barium hafnium sulfide Ba2HfS4 [I4/mmm, no. 139], +1.5% (100) biaxial strain by LDA → computed smallest direct gap 0.897 eV